Calculated properties

With r2SCAN, we obtain for orthorhombic O2 Zr1 (Pnma) an rms displacement of Zr along the a axis at 298 K of 0.057 Å, an RMS atomic displacement (Zr, b axis, 298 K) of 0.060 Å, an rms thermal displacement of Zr atoms parallel to c at 298 K of 0.058 Å, an rms displacement of O along the a axis at 298 K of 0.070 Å, an RMS atomic displacement (O, b axis, 298 K) of 0.074 Å and an rms thermal displacement of O atoms parallel to c at 298 K of 0.073 Å.

With r2SCAN, we obtain for hR24-WB₃ (R-3m) an rms thermal displacement of W atoms parallel to c at 298 K of 0.041 Å, a u_rms,⊥c(W, 298 K) of 0.040 Å, an rms thermal displacement of B atoms parallel to c at 298 K of 0.063 Å and a u_rms,⊥c(B, 298 K) of 0.054 Å.

With r2SCAN, we obtain for orthorhombic Co6 Fe1 Ga5 (Cmmm) an rms displacement of Ga along the a axis at 298 K of 0.067 Å, an RMS atomic displacement (Ga, b axis, 298 K) of 0.067 Å and an rms thermal displacement of Ga atoms parallel to c at 298 K of 0.064 Å.

Calculations on huntite-type TbAl₃(BO₃)₄ with r2SCAN yield an rms thermal displacement of Tb atoms parallel to c at 298 K of 0.070 Å, a u_rms,⊥c(Tb, 298 K) of 0.072 Å, an rms thermal displacement of Al atoms parallel to c at 298 K of 0.061 Å, a u_rms,⊥c(Al, 298 K) of 0.057 Å, an rms thermal displacement of B atoms parallel to c at 298 K of 0.071 Å and a u_rms,⊥c(B, 298 K) of 0.059 Å.

Calculations on orthorhombic In1 La1 S3 (Pnma) with r2SCAN yield an rms displacement of La along the a axis at 298 K of 0.098 Å, an RMS atomic displacement (La, b axis, 298 K) of 0.078 Å, an rms thermal displacement of La atoms parallel to c at 298 K of 0.093 Å, an rms displacement of In along the a axis at 298 K of 0.098 Å, an RMS atomic displacement (In, b axis, 298 K) of 0.092 Å and an rms thermal displacement of In atoms parallel to c at 298 K of 0.085 Å.

With r2SCAN+rVV10, we obtain for orthorhombic As1 Cd1 Sb1 Sn1 (I2₁2₁2₁) an rms displacement of Cd along the a axis at 298 K of 0.148 Å, an RMS atomic displacement (Cd, b axis, 298 K) of 0.147 Å, an rms thermal displacement of Cd atoms parallel to c at 298 K of 0.149 Å, an rms displacement of Sn along the a axis at 298 K of 0.119 Å, an RMS atomic displacement (Sn, b axis, 298 K) of 0.118 Å and an rms thermal displacement of Sn atoms parallel to c at 298 K of 0.113 Å.

Calculations on monoclinic Al2 Ge2 O7 (C2/c) with r2SCAN yield an rms displacement of O along the a axis at 298 K of 0.086 Å, an RMS atomic displacement (O, b axis, 298 K) of 0.082 Å and an rms thermal displacement of O atoms parallel to c at 298 K of 0.089 Å.

With r2SCAN, we obtain for monoclinic C3 Cs4 O11 Pa1 (C2/c) an rms displacement of C along the a axis at 298 K of 0.151 Å, an RMS atomic displacement (C, b axis, 298 K) of 0.123 Å, an rms thermal displacement of C atoms parallel to c at 298 K of 0.130 Å, an rms displacement of O along the a axis at 298 K of 0.186 Å, an RMS atomic displacement (O, b axis, 298 K) of 0.147 Å and an rms thermal displacement of O atoms parallel to c at 298 K of 0.158 Å.

Calculations on ZnGa2S4 (P-42m) with r2SCAN yield an rms thermal displacement of Zn atoms parallel to c at 298 K of 0.098 Å, a u_rms,⊥c(Zn, 298 K) of 0.108 Å, an rms thermal displacement of Ga atoms parallel to c at 298 K of 0.099 Å, a u_rms,⊥c(Ga, 298 K) of 0.093 Å, an rms thermal displacement of S atoms parallel to c at 298 K of 0.095 Å and a u_rms,⊥c(S, 298 K) of 0.096 Å.

With r2SCAN+U, we obtain for rhombohedral B6 Bi1 Fe1 O18 Sr6 (R-3) an rms thermal displacement of B atoms parallel to c at 298 K of 0.078 Å, a u_rms,⊥c(B, 298 K) of 0.082 Å, an rms thermal displacement of O atoms parallel to c at 298 K of 0.093 Å and a u_rms,⊥c(O, 298 K) of 0.102 Å.

With r2SCAN, we obtain for Li2CuP2O7 (C2/c) an rms displacement of Li along the a axis at 298 K of 0.096 Å, an RMS atomic displacement (Li, b axis, 298 K) of 0.118 Å, an rms thermal displacement of Li atoms parallel to c at 298 K of 0.125 Å, an rms displacement of Cu along the a axis at 298 K of 0.081 Å, an RMS atomic displacement (Cu, b axis, 298 K) of 0.111 Å and an rms thermal displacement of Cu atoms parallel to c at 298 K of 0.105 Å.

Calculations on orthorhombic Ba2 F2 Ge1 S3 (Pnma) with r2SCAN yield an rms displacement of Ba along the a axis at 298 K of 0.092 Å, an RMS atomic displacement (Ba, b axis, 298 K) of 0.097 Å, an rms thermal displacement of Ba atoms parallel to c at 298 K of 0.098 Å, an rms displacement of Ge along the a axis at 298 K of 0.093 Å, an RMS atomic displacement (Ge, b axis, 298 K) of 0.088 Å and an rms thermal displacement of Ge atoms parallel to c at 298 K of 0.102 Å.

Calculations on monoclinic As6 Ba1 Pt4 (C2/c) with r2SCAN yield an rms displacement of As along the a axis at 298 K of 0.066 Å, an RMS atomic displacement (As, b axis, 298 K) of 0.065 Å and an rms thermal displacement of As atoms parallel to c at 298 K of 0.065 Å.

With r2SCAN, we obtain for CaHfWO6 (P-31c) an rms thermal displacement of O atoms parallel to c at 298 K of 0.090 Å and a u_rms,⊥c(O, 298 K) of 0.087 Å.

Calculations on orthorhombic As1 Ba1 Ca1 Mg1 Sb1 (Cmc2₁) with r2SCAN+rVV10 yield an rms displacement of Ba along the a axis at 298 K of 0.113 Å, an RMS atomic displacement (Ba, b axis, 298 K) of 0.101 Å, an rms thermal displacement of Ba atoms parallel to c at 298 K of 0.112 Å, an rms displacement of Ca along the a axis at 298 K of 0.111 Å, an RMS atomic displacement (Ca, b axis, 298 K) of 0.110 Å and an rms thermal displacement of Ca atoms parallel to c at 298 K of 0.096 Å.

Calculations on Sb4Se3S3 (Pmc21) with r2SCAN+rVV10 yield an rms displacement of Sb along the a axis at 298 K of 0.118 Å, an RMS atomic displacement (Sb, b axis, 298 K) of 0.146 Å, an rms thermal displacement of Sb atoms parallel to c at 298 K of 0.126 Å, an rms displacement of Se along the a axis at 298 K of 0.107 Å, an RMS atomic displacement (Se, b axis, 298 K) of 0.119 Å and an rms thermal displacement of Se atoms parallel to c at 298 K of 0.117 Å.